Calculated properties

Task: estimate the r²SCAN+rVV10 result for monoclinic K2 P2 S6 Tl2 in C2/m, monoclinic.
Answer: 3p-projected electron count per K site in the occupied bands 6.0, barycentre of the filled part of the K 3p band referenced to the valence band edge Ev -13.22 eV, 6s-projected electron count per Tl site in the occupied bands 1.8, barycentre of the filled part of the Tl 6s band referenced to the valence band edge Ev -4.13 eV, 6p-projected electron count per Tl site in the occupied bands 1.0 and 3p-projected electron count per P site in the occupied bands 2.9

Task: estimate the DFT (r2SCAN) result for orthorhombic Ba1 La1 Mn1 S4 in Cmcm, orthorhombic.
Answer: 5p-projected electron count per Ba site in the occupied bands 6.0, occupied Ba 5p band centre relative to EF -12.48 eV, 5d-projected electron count per La site in the occupied bands 1.6, 4f-projected electron count per La site in the occupied bands 0.2, occupied La 4f band centre relative to EF -1.99 eV and 3d-projected electron count per Mn site in the occupied bands 5.3

Q: What does DFT (r2SCAN) give for SrNiPdZn in R3m?
A: The 3d-projected electron count per Ni site in the occupied bands is 9.1, the occupied Ni 3d band centre relative to EF is -1.26 eV, the 4d-projected electron count per Pd site in the occupied bands is 9.6, the occupied Pd 4d band centre relative to EF is -3.19 eV, the 3d-projected electron count per Zn site in the occupied bands is 10 and the occupied Zn 3d band centre relative to EF is -7.19 eV.

Q: What does DFT (r2SCAN) give for tetragonal Hf1 Ni2 Ti2 in P4/mbm, tetragonal?
A: The 5d-projected electron count per Hf site in the occupied bands is 3.2, the occupied Hf 5d band centre relative to EF is -1.88 eV, the 3d-projected electron count per Ti site in the occupied bands is 2.9, the occupied Ti 3d band centre relative to EF is -1.85 eV, the 3d-projected electron count per Ni site in the occupied bands is 8.8 and the occupied Ni 3d band centre relative to EF is -2.43 eV.

Task: estimate the DFT (r2SCAN) result for RuRhPt6 in P4/mmm.
Answer: 4d-projected electron count per Ru site in the occupied bands 7.1, occupied Ru 4d band centre relative to EF -3.13 eV, 4d-projected electron count per Rh site in the occupied bands 8.2, occupied Rh 4d band centre relative to EF -2.52 eV, 5d-projected electron count per Pt site in the occupied bands 8.9 and occupied Pt 5d band centre relative to EF -3.71 eV

Q: What does DFT (r2SCAN) give for Ba2CuGa3Al4 in P-4m2?
A: The 5p-projected electron count per Ba site in the occupied bands is 5.9, the occupied Ba 5p band centre relative to EF is -13.32 eV, the 3d-projected electron count per Cu site in the occupied bands is 9.7, the occupied Cu 3d band centre relative to EF is -3.00 eV, the 4s-projected electron count per Ga site in the occupied bands is 1.1 and the occupied Ga 4s band centre relative to EF is -6.51 eV.

Task: estimate the DFT (r2SCAN) result for tetragonal Rh2 Sb1 Sc1 in P4/mmm, tetragonal.
Answer: 5p-projected electron count per Sb site in the occupied bands 3.3 and occupied Sb 5p band centre relative to EF -4.82 eV

Q: What does DFT (r2SCAN) give for orthorhombic Pt3 Sr2 Zn5 in Ibam, orthorhombic?
A: The 5d-projected electron count per Pt site in the occupied bands is 9.4, the occupied Pt 5d band centre relative to EF is -3.14 eV, the 3d-projected electron count per Zn site in the occupied bands is 10 and the occupied Zn 3d band centre relative to EF is -7.40 eV.